Computed values

With PBEsol at r2SCAN's lattice, we obtain for a pair made of a boron atom occupying a silicon lattice site and antisite silicon on the nitrogen sublattice in β-silicon nitride (C1 geometry, q = +2) an average distance between the defect B atom and 2 neighboring N atoms of 1.453 Å.